{"compound": "rammelsbergite (NiAs₂)", "space_group": "No. 58", "system": "(100)-oriented surface, 4.7 Å film", "method": "DFT-PBEsol", "remark": "doubtful", "electronic density of states near the Fermi level (within about 0.2 eV) [states/eV per atom]": 0.568}
{"compound": "Al2InGaTeSe3", "space_group": "Cm", "method": "PBE+D3(BJ)", "hole eff. mass (directional harmonic avg.) [m_e]": 0.290, "Hill shear modulus [GPa]": 16.28, "polycrystalline Young's modulus (Hill) [GPa]": 40.86, "Γ-point frequency of the computational cell's topmost phonon branch [cm-1]": 369.8, "enthalpy of mixing ΔH_mix from the Cm end members In₃GaTeSe₃ and Al₃GaTeSe₃ [meV atom⁻¹]": -9.376}
{"compound": "rock salt RbCl", "system": "(001)-oriented surface, 13.1 Å film", "method": "DFT-PBE", "remark": "doubtful: it includes the strain energy of another functional's geometry", "surface energy γ [J/m²]": 0.10}
{"compound": "monoclinic Ba2 Ge1 In1 Mg1 Si1", "space_group": "No. 8", "method": "DFT (r2SCAN)", "electronic density of states near the Fermi level (within about 0.4 eV) [states/eV per atom]": 0.418, "enthalpy of mixing ΔH_mix from the Pmm2 end members Ba₂MgInGe₂ and Ba₂MgInSi₂ [meV atom⁻¹]": 0.047}
{"compound": "Fe₃C (iron carbide)", "system": "film, in (100) orientation,, about 8 Å thick, with Os for the outermost Fe", "method": "DFT-PBE", "total magnetic moment per atom [μB/atom]": 1.17}
{"compound": "rhombohedral Nb1 S1 Te1", "space_group": "No. 160", "system": "two-dimensional structure, 1 layer", "method": "PBE+D3(BJ)", "electronic density of states near the Fermi level (within about 0.2 eV) [states/eV per atom]": 0.904}
{"compound": "rhombohedral C1 Hf1 N1 Zr1", "space_group": "No. 160", "method": "DFT (LDA)", "electronic density of states near the Fermi level (within about 0.4 eV) [states/eV per atom]": 0.234}
{"compound": "zinc blende SiC", "system": "Ga substituting for Si, 1 in 16", "method": "DFT-PBEsol", "remark": "doubtful", "substitution energy [eV]": 2.46}
{"compound": "PbAs2Se2Te2", "space_group": "R-3m", "system": "sheet, 1 layer", "method": "rVV10", "heat of formation [eV/atom]": -0.13}
{"compound": "hexagonal intermetallic CrNi₃", "space_group": "No. 187", "system": "(112̄0)-oriented surface, 6.2 Å film", "method": "DFT-PBEsol", "remark": "doubtful", "mean nearest-neighbour distance [Å]": 2.375, "slab thickness d between the centres of the outermost atoms [Å]": 5.102, "minimum interatomic distance [Å]": 2.338}
{"compound": "rhombohedral Bi1 Sb1 Se1 Te2", "space_group": "No. 160", "system": "two-dimensional structure, 2 layers", "method": "PBE+D3(BJ)", "remark": "doubtful", "ionization potential [eV]": 4.81}
{"compound": "hexagonal intermetallic RuIr", "space_group": "No. 187", "system": "neutral Ir-on-Ru antisite defect, 36-atom cell", "method": "DFT (LDA)", "mean radial shift ⟨Δr⟩ of the defect's first neighbours (negative if inward) [Å]": 0.012, "maximum host-atom displacement [Å]": 0.013}
{"compound": "zinc blende HfC", "system": "(110)-oriented surface, 14.1 Å film", "method": "DFT-PBEsol", "mean nearest-neighbour distance [Å]": 2.127, "slab thickness d between the centres of the outermost atoms [Å]": 12.24, "minimum interatomic distance [Å]": 2.082}
{"compound": "tetragonal TiSnO₄ (titanium tin oxide)", "space_group": "No. 119", "system": "(100)-oriented surface, 7.8 Å film", "method": "hybrid DFT (HSE06)", "computed VBM–CBM gap [eV]": 4.16}
{"compound": "rhombohedral GaAlN₂ (gallium aluminum nitride)", "space_group": "No. 160", "system": "Mg substituting for Al, 1 in 7", "method": "DFT-PBEsol", "remark": "doubtful: the moment doesn't fit the electron count, so bands are partly filled on this k-mesh", "M_tot per cell [μB]": 0.759, "largest local spin magnetic moment μ_spin [μB]": 0.088}
{"compound": "orthorhombic HfZrC (hafnium zirconium carbide)", "space_group": "No. 31", "system": "(100)-oriented surface, 6.6 Å film", "method": "DFT-PBEsol", "WF [eV]": 3.21}